A Ni atom occupying a Li lattice site (NiLi) in rhombohedral LN in R3c was studied in hybrid DFT (HSE06), where its distance from the Ni atom to its nearest neighbour, O (charge +3) equals 1.85 Å, its displacement of the Ni atom from the lattice site (charge +3) equals 0.31 Å, its distance from the Ni atom to its nearest neighbour, O (charge +2) equals 1.88 Å, its displacement of the Ni atom from the lattice site (charge +2) equals 0.26 Å, its distance from the Ni atom to its nearest neighbour, O (charge +1) equals 2.07 Å and its displacement of the Ni atom from the lattice site (charge +1) equals 0.17 Å.

Within LAK on r2SCAN geometries, an O atom (neighbours Ga at 1.83 Å (which has 4 O), Zn at 1.93 Å (4 O), Zn at 1.95 Å (4 O); H at 2.14 Å; 2.14 Å from the defect) at interstitial H (charge 0; as H on metal; nearest metals Zn at 1.8 Å, In at 2.4 Å, Zn at 2.5 Å, In at 2.9 Å and Ga at 3.2 Å) in amorphous InGaZnO4 of low density (5.53 g/cm³) (remark: a learned potential made the glass; this form is never the stable one in HSE06) is found to have a net s spin on the atom (in its PAW sphere) of 0.010 electrons and a net p spin on the atom (in its PAW sphere) of 0.182 electrons.

Within r2SCAN on r2SCAN+rVV10 geometries, a C atom (in C8H13Pt; bonded to H, 2 C and Pt; one of 4 alike) of reacted Pt(MeCp)Me3 (split into C8H13Pt (on Si) and CH3 (on Si)) on clean NiSi(010) (Pnma setting, b the shortest axis) (θ = 0.89 nm⁻²) (remark: the thin slab distorts; the surface is metastable, as it has a lower form; other products may be lower) is found to have a Bader charge of C (ground state) of 0.03 e and a range of the initial-state C 1s shifts over the like atoms (highest less lowest) of 0.30 eV.

Rh (fcc) STGB Σ13 [-111] (431) was studied in LAK + Landauer transport (remark: the same calculation in r2SCAN missed its lab check), where its specific resistance equals 0.418 fΩ m², its mean electron reflection probability equals 49.4 % and its Landauer conductance per area equals 1.181 ×10¹⁵ S/m².

Ruthenium on the cobalt site at the prism-plane a-type edge dislocation in cobalt metal in P63/mmc (Burgers vector b = 1/3⟨11-20⟩, dislocation line ∥ [0001], glide plane (1-100), defect spacing along the line 8.2 Å) was studied in RPBE, where its distance from Ru to its nearest atom (in the bulk) equals 2.54 Å, its Löwdin charge of Ru (in the bulk) equals -0.21 e and its Hirshfeld moment of Ru (in the bulk) equals 0.51 μB.

An O atom (bonded to 3 In; 3.39 Å from the defect) at an O vacancy (charge 0; the missing O was bonded to 3 In; nearest metals In at 1.7 Å, In at 2.0 Å, In at 2.6 Å, In at 3.8 Å and In at 3.8 Å) in amorphous In2O3 was studied in DFT (r2SCAN) (remark: such values missed their lab check; a learned potential made the glass; it may ionize in a larger cell), where its quadrupole coupling C_Q of ¹⁷O equals 3.07 MHz and its field-gradient asymmetry η equals 0.63.

A surface O atom (bonded to Si, and to W of the adsorbate; 0.8 Å below the adsorbate-free surface's top heavy atom) beside reacted WF6 (split into F5W (on O) and F (on Si)) on dried amorphous SiO2 surface with strained, exposed Si and a free OH density of 1.4 nm⁻² (θ = 0.69 nm⁻²) was studied in PBEsol ΔSCF on r2SCAN+rVV10 geometries (remark: its lab check passed, but had no case like this; one small patch, and a learned potential made the glass; the surface is metastable, as it has a lower form; other products may be lower), where its core-level O 1s binding energy (from the vacuum level of the adsorbate-free surface, calibrated to one measured line) equals 538.52 eV and its core-level O 1s binding-energy shift (relative to the substrate's own line) equals 0.35 eV.

The etch step (*Ge)3Ge(OH) + HF(g) → (*Ge)2GeF(OH) + *GeH (HF breaking the Ge-Ge back bond) on Ge(111):H (1 H per top Ge) (periodic slab with a lateral area of 1.25 nm²) was studied in r2SCAN+rVV10, where its change in the cell's outward dipole (at the transition state, from the surface before the step) equals -0.03 e Å, its Hirshfeld charge of the reacting F atom (at the transition state) equals -0.16 e, its Hirshfeld charge of the reacting H atom (at the transition state) equals 0.03 e and its change in the cell's outward dipole (with the products adsorbed, from the surface before the step) equals -0.03 e Å.

Within rev-vdW-DF2, RhCl(CO)2 on Al/Rh-terminated RhAl(110) in the presence of preadsorbed hydrogen (11.9 × 10¹⁴ atoms/cm²) (simulation cell of 1.01 nm² in the surface plane) is found to have a Rh-Cl bond length within the adsorbate of 2.48 Å.

Within DFT (PBEsol), a 4-atom Sn cluster on bare tetragonal W2N(001), of the β-Mo2N type (lowest form found, unreacted with the surface) (remark: the same calculation in r2SCAN+rVV10 missed its lab check; the program warned about an electronic state; the surface is metastable, as it has a lower form) is found to have an energy to detach one atom as an isolated adatom of -0.14 eV and a binding energy per atom against free atoms (positive if bound) of 4.69 eV.

Within r2SCAN+rVV10, the reaction Si-N + HCl → Si-Cl + H-N of one molecule with one Si-N bond in glassy Si3N4 (arithmetic mean across 3 typical bonds) (remark: this method missed its lab check on reaction energies; a learned potential made the glass; many such bonds gave no path; at some sites the attacked bond doesn't fully break) is found to have a reaction energy (from the free gas and the empty glass, negative if favourable) of 2.14 eV.

Within hybrid DFT (HSE06), Na on Ge's site in rutile GeO2 in P42/mnm (remark: a charge may not be stable; the host's gap may be too narrow) is found to have a transition level above valence band (-1/-2) of 1.18 eV, a transition level below conduction band (-1/-2) of 2.62 eV, a transition level above valence band (-2/-3) of 1.41 eV and a transition level below conduction band (-2/-3) of 2.40 eV.